Computed values

Crystal	Space group	Theory	Result
ZnSnSb2	I-42d	WC	Voigt–Reuss–Hill shear modulus 22.76 GPa; Hill-averaged Young's modulus 58.97 GPa; stiffness matrix element C11 68.04 GPa; stiffness matrix element C12 38.45 GPa; stiffness matrix element C13 37.22 GPa; stiffness matrix element C33 70.14 GPa
GaPOS3	P1	MACE-MPA-0 (machine-learned potential)	Voigt–Reuss–Hill shear modulus 13.68 GPa; Hill-averaged Young's modulus 33.46 GPa; isotropic Poisson ratio (VRH) 0.223
Ru9Ir	P-6m2	GFN1-xTB (tight binding)	Voigt–Reuss–Hill shear modulus 137.8 GPa; Hill-averaged Young's modulus 339.8 GPa; stiffness matrix element C11 407.7 GPa; stiffness matrix element C12 110.2 GPa; stiffness matrix element C13 106.8 GPa; stiffness matrix element C33 445.7 GPa
CdZnS2	I-42d	vdW-DF-cx	Voigt–Reuss–Hill shear modulus 22.67 GPa; Hill-averaged Young's modulus 61.02 GPa; stiffness matrix element C11 84.60 GPa; stiffness matrix element C12 54.62 GPa; stiffness matrix element C13 57.62 GPa; stiffness matrix element C33 83.84 GPa
TaNbP2	C2	PET-MAD-S 1.6+D3(BJ) (machine-learned potential)	Voigt–Reuss–Hill shear modulus 102.6 GPa; Hill-averaged Young's modulus 256.6 GPa; isotropic Poisson ratio (VRH) 0.251
cubic La6C2BiSb	Fm-3m	MACE-MPA-0 (machine-learned potential)	Voigt–Reuss–Hill shear modulus 24.02 GPa; Hill-averaged Young's modulus 62.83 GPa; highest zone-center phonon frequency of the computed cell 278.4 cm^-1; energy relative to the composition-weighted average of La3CSb and La3CBi in their Pm-3m forms 1.588 meV atom⁻¹; isotropic Poisson ratio (VRH) 0.308; longitudinal sound velocity v_l (polycrystalline) 3.460 km s⁻¹
tetragonal Mg2CuAl	P4mm	MACE-MPA-0 (machine-learned potential)	Voigt–Reuss–Hill shear modulus 25.68 GPa; Hill-averaged Young's modulus 66.55 GPa; stiffness matrix element C11 82.44 GPa; stiffness matrix element C12 35.13 GPa; stiffness matrix element C13 44.89 GPa; stiffness matrix element C33 74.40 GPa
tetragonal Cs2LiAgBr3Cl	P4mm	DFT (PBEsol)	Voigt–Reuss–Hill shear modulus 5.51 GPa; Hill-averaged Young's modulus 15.01 GPa; stiffness matrix element C11 24.56 GPa; stiffness matrix element C12 21.90 GPa; stiffness matrix element C13 8.31 GPa; stiffness matrix element C33 35.87 GPa
tetragonal TaCoNi2	I-4m2	EAM (force field)	Voigt–Reuss–Hill shear modulus 79.73 GPa; Hill-averaged Young's modulus 212.9 GPa; stiffness matrix element C11 291.7 GPa; stiffness matrix element C12 208.2 GPa; stiffness matrix element C13 170.7 GPa; stiffness matrix element C33 266.4 GPa
orthorhombic Pd8InGa2	Immm	PET-OMAD-S (machine-learned potential)	Voigt–Reuss–Hill shear modulus 50.45 GPa; Hill-averaged Young's modulus 136.8 GPa; isotropic Poisson ratio (VRH) 0.356; longitudinal sound velocity v_l (polycrystalline) 4.541 km s⁻¹; isotropic aggregate V_S 2.146 km s⁻¹; elastic Debye temperature θ_D 290.0 K
orthorhombic SrCo2Ga5	Immm	MACE-MPA-0 (machine-learned potential)	Voigt–Reuss–Hill shear modulus 38.23 GPa; Hill-averaged Young's modulus 96.83 GPa; isotropic Poisson ratio (VRH) 0.267; longitudinal sound velocity v_l (polycrystalline) 4.315 km s⁻¹; isotropic aggregate V_S 2.434 km s⁻¹; elastic Debye temperature θ_D 308.6 K
monoclinic La4Y2C3Se3	C2/m	PET-OMat-S (machine-learned potential)	Voigt–Reuss–Hill shear modulus 46.78 GPa; Hill-averaged Young's modulus 117.3 GPa; highest zone-center phonon frequency of the computed cell 381.8 cm^-1; isotropic Poisson ratio (VRH) 0.254; longitudinal sound velocity v_l (polycrystalline) 4.868 km s⁻¹; isotropic aggregate V_S 2.796 km s⁻¹
tetragonal BeOsSi	I4mm	PET-OMat-S+D3(BJ) (machine-learned potential)	Voigt–Reuss–Hill shear modulus 186.9 GPa; Hill-averaged Young's modulus 452.1 GPa; stiffness matrix element C11 482.6 GPa; stiffness matrix element C12 132.6 GPa; stiffness matrix element C13 139.4 GPa; stiffness matrix element C33 549.1 GPa
rhombohedral ordered Sr3.5Ca0.5NiS6	R32	PET-OMat-S (machine-learned potential)	Voigt–Reuss–Hill shear modulus 25.19 GPa; Hill-averaged Young's modulus 64.17 GPa; highest zone-center phonon frequency of the computed cell 285.2 cm^-1; energy relative to the composition-weighted average of Ca4NiS6 and Sr4NiS6 in their R-3c forms -8.780 meV atom⁻¹; isotropic Poisson ratio (VRH) 0.274; longitudinal sound velocity v_l (polycrystalline) 4.670 km s⁻¹
tetragonal Ba2SrSnO	P4/mmm	AM05	Voigt–Reuss–Hill shear modulus 29.74 GPa; Hill-averaged Young's modulus 72.21 GPa; highest zone-center phonon frequency of the computed cell 207.6 cm^-1; isotropic Poisson ratio (VRH) 0.214; longitudinal sound velocity v_l (polycrystalline) 3.876 km s⁻¹; isotropic aggregate V_S 2.338 km s⁻¹
tetragonal Ti2CoIrAs2	P-4m2	DFT (PBEsol)	Voigt–Reuss–Hill shear modulus 79.56 GPa; Hill-averaged Young's modulus 208.3 GPa; energy relative to the composition-weighted average of TiIrAs and TiCoAs in their F-43m forms 24.20 meV atom⁻¹; isotropic Poisson ratio (VRH) 0.309; longitudinal sound velocity v_l (polycrystalline) 5.707 km s⁻¹; isotropic aggregate V_S 3.001 km s⁻¹
tetragonal Fe5PtPd4	P4/mmm	EAM (force field)	Voigt–Reuss–Hill shear modulus 56.01 GPa; Hill-averaged Young's modulus 152.3 GPa; stiffness matrix element C11 278.1 GPa; stiffness matrix element C12 110.8 GPa; stiffness matrix element C13 162.6 GPa; stiffness matrix element C33 202.5 GPa
tetragonal MgSc2Sn2	P4/mbm	PET-MAD-S 1.6 (machine-learned potential)	Voigt–Reuss–Hill shear modulus 40.74 GPa; Hill-averaged Young's modulus 101.7 GPa; stiffness matrix element C11 114.3 GPa; stiffness matrix element C12 43.58 GPa; stiffness matrix element C13 46.56 GPa; stiffness matrix element C33 104.8 GPa
hexagonal Ca5Ir3O12	P-62m	SevenNet-l3i5 (machine-learned potential)	Voigt–Reuss–Hill shear modulus 54.46 GPa; Hill-averaged Young's modulus 139.8 GPa; stiffness matrix element C11 163.8 GPa; stiffness matrix element C12 73.20 GPa; stiffness matrix element C13 58.00 GPa; stiffness matrix element C33 283.0 GPa
monoclinic CuAgSn2Zn2Mn2Se8	C2	SevenNet-0 (machine-learned potential)	Voigt–Reuss–Hill shear modulus 9.85 GPa; Hill-averaged Young's modulus 27.54 GPa; highest zone-center phonon frequency of the computed cell 194.6 cm^-1; energy relative to the composition-weighted average of CuSnZnMnSe4 and AgSnZnMnSe4 in their I-4 forms 0.589 meV atom⁻¹; isotropic Poisson ratio (VRH) 0.398; longitudinal sound velocity v_l (polycrystalline) 3.393 km s⁻¹
orthorhombic Mg3CrN4	Pmn21	PET-OMat-S (machine-learned potential)	Voigt–Reuss–Hill shear modulus 56.95 GPa; Hill-averaged Young's modulus 148.1 GPa; isotropic Poisson ratio (VRH) 0.300
tetragonal SrScIn	P4/nmm	PET-OMAD-S (machine-learned potential)	Voigt–Reuss–Hill shear modulus 17.72 GPa; Hill-averaged Young's modulus 45.22 GPa; stiffness matrix element C11 62.89 GPa; stiffness matrix element C12 9.39 GPa; stiffness matrix element C13 27.22 GPa; stiffness matrix element C33 50.23 GPa
monoclinic CsTiTeSe	Cc	DFT (PBEsol)	Voigt–Reuss–Hill shear modulus 5.74 GPa; Hill-averaged Young's modulus 15.05 GPa; highest zone-center phonon frequency of the computed cell 341.4 cm^-1; largest atomic spin magnetic moment 0.806 Bohr magnetons; energy relative to the composition-weighted average of CsTiTe2 and CsTiSe2 in their C2/c forms 3.703 meV atom⁻¹; isotropic Poisson ratio (VRH) 0.311
tetragonal CaZrIr2	P4/mmm	PET-OMAD-S (machine-learned potential)	Voigt–Reuss–Hill shear modulus 54.80 GPa; Hill-averaged Young's modulus 143.6 GPa; stiffness matrix element C11 198.1 GPa; stiffness matrix element C12 94.23 GPa; stiffness matrix element C13 95.45 GPa; stiffness matrix element C33 170.2 GPa